Formula & Symmetry & System & Method & Remark & Result \\
\hline
InGaZnO4 quenched into the amorphous state at 3 K ps⁻¹ & - & Zn atom (bonded to 4 O; to 5 O without the defect; 2.54 Å from the defect) at interstitial H (charge -1; as a hydroxyl; nearest metals Ga at 2.3 Å, Zn at 2.5 Å, Zn at 2.6 Å, In at 3.0 Å and Zn at 3.1 Å) & r2SCAN & such values missed their lab check; a learned potential made the glass; it may ionize in a larger cell; metals trap two of the electrons, and in HSE06 such forms are almost never as stable as charge +1 & quadrupole coupling C_Q of ⁶⁷Zn -35.3 MHz; field-gradient asymmetry η 0.28 \\
ion-pair production in the gas phase (e + WO(OH) → W(OH)⁺ + O⁻ + e) & - & - & r²SCAN-D4//ωB97X-D3(BJ) & not checked against measurements & thermochemical threshold energy at 0 K 13.69 eV \\
RhSi & P213 & interstitial Si & LAK + defect scattering theory & not checked against measurements; only the initial slope, as a whole at.% may add far less; may not be converged with the cell's size; a host atom left its site as it relaxed & residual resistivity in the dilute limit 650 μΩ cm per at.% \\
pristine Mo(110) & - & C atom (bonded to H, O and C, and to Mo of the surface) of intact adsorbed benzaldehyde, surface concentration Γ = 0.89 nm⁻² & RPBE ΔSCF on r²SCAN+rVV10 geometries & its lab check passed, but had no case like this & core-level C 1s binding energy (from the Fermi level, calibrated to one measured line) 285.69 eV \\
180° domain wall on the (10-10) plane in wurtzite GaN & - & IDB* (zigzag) inversion domain wall, biaxial strain -4% normal to the polar axis & PBEsol & not checked against measurements & wall energy 396 mJ/m²; barrier for the whole wall to move one step 764.1 mJ/m²; change in polarization across the wall 303.2 μC/cm² \\
Ir_5 cluster adsorbed on Co(0001) & - & unreacted with the surface & r²SCAN+rVV10 & this method missed its lab check; a larger cell may hold a lower, longer shape; rests on an intact structure that is metastable against reacting with the surface; the program warned about an electronic state & energy of the heaped or upright form less the flat-lying form 1.24 eV \\
gas-phase dissociation Mo(NtBu)H2 → Mo(NtBu)H + H & - & - & CCSD(T)//ωB97X-D3(BJ) & not checked against measurements; some of this molecule's thresholds have a large triples correction & bond dissociation energy at 0 K 2.81 eV \\
gaseous NbMe⁺ & - & quartet, cation of: methylniobium & B2GP-PLYP-D3(BJ)//ωB97X-D3(BJ) & the doublet is spin-contaminated, so the true gap may differ much & electronic energy of the doublet relative to the quartet 0.57 eV \\
w-AlN with 12.5% of the cation sites occupied by Mg and 12.5% by Hf (dopants in fully substituted c-axis columns) & - & variable-cell relaxation to zero stress, Al36Mg6Hf6N48 supercell, single-domain state & r²SCAN+rVV10 & - & clamped-ion piezoelectric constant e33 -0.41 C/m²; internal-strain part of the piezoelectric constant e33 2.45 C/m²; clamped-ion elastic constant C33 418 GPa \\
aqueous half-reaction [MoO3F(OH)(H2O)]²⁻ + H⁺ + e⁻ ⇌ [MoOF(OH)4]²⁻ & - & - & r²SCAN-D4/SMD//B3LYP-D4 with 12 explicit outer waters & the method's mean absolute error on like measurements is 0.30 V & standard reduction potential vs SHE -0.31 V \\
Ir(111) with a quarter monolayer of O adsorbed at fcc hollows in a (2×2) pattern & - & surface Ir atom (bonded to 2 H, O and 9 Ir, and to C of the adsorbate; 0.9 Å below the adsorbate-free surface's top heavy atom) beside reacted Ta(NMe2)5 (split into C10H28N5Ta (on Ir and O) and 2 × H (on Ir)), surface concentration Γ = 0.98 nm⁻² & RPBE ΔSCF on r²SCAN+rVV10 geometries & its lab check passed, but had no case like this; other products may be lower & core-level Ir 4f7/2 binding energy (from the Fermi level, calibrated to one measured line) 60.80 eV; core-level Ir 4f7/2 binding-energy shift (relative to the substrate's own line) -0.01 eV \\
hydroxylated β-Ga2O3(010) slab carrying 5.8 bridging and 5.8 terminal OH groups per square nanometer & - & band of the bend of OH bonded to two Ga (the 3rd highest in wavenumber of 6 such; 2 modes per cell), cell covering 1.4 square nanometres & PBEsol & such values missed their lab check in r2SCAN+rVV10 & harmonic wavenumber (intensity-weighted mean) 1129 cm-1 \\
the gas-phase dissociation TaCl3Br⁻ → TaCl2Br⁻ + Cl & - & - & ωB97M-V//ωB97X-D3(BJ) & not checked against measurements; a ground state's spin is unsure & dissociation energy at 0 K 4.92 eV \\
aqueous cleavage of the Si-N bond of Si(NHSiH3)2F-NHSiH3 (a cluster model of silicon nitride) by HO2⁻ (keeping its O-O bond) & - & microsolvated by 3 extra waters, 1 mol/L etchant, associative route & ωB97M-V/SMD//B3LYP-D4 & this method missed its lab check & electronic energy of the product complex relative to the separated reactants -106.4 kJ/mol \\
pristine C54 TiSi2(001) & - & C atom (bonded to 3 H and N; one of 8 alike) of intact adsorbed Hf(NMe2)4, surface concentration Γ = 0.64 nm⁻² & r²SCAN ΔSCF on r²SCAN+rVV10 geometries & not checked against measurements; the thin slab distorts; the surface is metastable, as it has a lower form & core-level C 1s binding-energy shift (relative to C bonded to 3 H and N in gaseous Hf(NMe2)4, after adding the adsorbate-free surface's work function) -1.51 eV; initial-state part of the C 1s shift (relative to C bonded to 3 H and N in gaseous Hf(NMe2)4, after adding the adsorbate-free surface's work function) 0.59 eV; final-state (screening) part of the C 1s shift (relative to C bonded to 3 H and N in gaseous Hf(NMe2)4, after adding the adsorbate-free surface's work function) -2.10 eV \\
gaseous SiH3(NEtMe)⁺ & - & doublet, cation of: (ethylmethylamino)silane & ωB97X-D3(BJ) & - & Si-H distance (center to ligand) 1.472 Å; Si-N distance 1.833 Å; smallest H-Si-H angle 113 degrees; largest H-Si-H angle 115 degrees; smallest H-Si-N angle 103 degrees; largest H-Si-N angle 105 degrees \\
Ru(0001) + (2×2)-O_hcp at θ = 1/4 & - & bis(ethylcyclopentadienyl)ruthenium adsorbed, cell footprint 1.01 nm² & RPBE//r²SCAN+rVV10 & not checked against measurements; crowded by its periodic images & molecular adsorption energy (negative if bound) 0.57 eV \\
a single Ti adatom on monolayer MoS2 & - & - & r²SCAN+rVV10 & this method missed its lab check on metal adatoms; the adatom is metastable, as it's lower once it enters or rearranges the surface; functionals disagree on its spin & adsorption energy from the free atom (negative if bound) -2.413 eV \\
cobalt disilicide (CoSi2) & Fm-3m & Mo_i defect & PBEsol + defect scattering theory & not checked against measurements & residual resistivity in the dilute limit 14.8 μΩ cm per at.% \\
hydroxyl-terminated α-Al2O3(0001) at a bridging OH coverage of 15.3 nm⁻² & - & Hf atom (in C13H17HfO; bonded to O and 6 C, and to 3 O of the surface) of the adsorbed product of the step O-H* + Hf(MeCp)2Me(OMe) → O-Hf(MeCp)2(OMe)* + CH4, surface concentration Γ = 0.73 nm⁻² & r²SCAN+rVV10 & the product may have lower forms & bond length Hf-O 2.00 Å; shortest bond length Hf-C 2.49 Å; longest bond length Hf-C 2.57 Å; shortest bond length Hf-O (to the surface) 2.06 Å; longest bond length Hf-O (to the surface) 2.38 Å; height above the adsorbate-free surface's top heavy atom 1.8 Å \\
amorphous 1:1:4 indium-gallium-zinc oxide & - & O atom (bonded to 4 Zn; to 3 Zn without the defect; 2.50 Å from the defect) at interstitial H (charge -1; as H on metal; nearest metals Zn at 1.7 Å, In at 1.9 Å, Zn at 2.5 Å, In at 2.9 Å and Zn at 3.2 Å) & r2SCAN & such values missed their lab check; a learned potential made the glass; usually not the lowest form at this charge & quadrupole coupling C_Q of ¹⁷O 3.88 MHz; field-gradient asymmetry η 0.78 \\
vacant O site in amorphous In–Ga oxide (In:Ga = 1:1) & - & realization no. 3 of the 180-atom cell & HSE06 + transition-state theory with r²SCAN prefactors & a learned potential made the glass; not checked against measurements; the highest saddle's energy is only estimated; corrected for the glass's own relaxation & activation energy of the defect's diffusivity (charge +2, 100 to 400 °C) 1.68 eV; log10 of the diffusivity's Arrhenius prefactor in cm²/s (charge +2, 100 to 400 °C) -1.8 \\
gas-phase dissociative ionization e⁻ + RuCpCl → RuCp + Cl⁺ + 2 e⁻ & - & - & PBE0-D3(BJ)//ωB97X-D3(BJ) & not checked against measurements & thermochemical threshold energy at 0 K 17.86 eV \\
gaseous Si(OtBu)⁺ & - & singlet, cation of: (tert-butoxo)silicon & ωB97X-D3(BJ) & - & zero-point energy 3.459 eV \\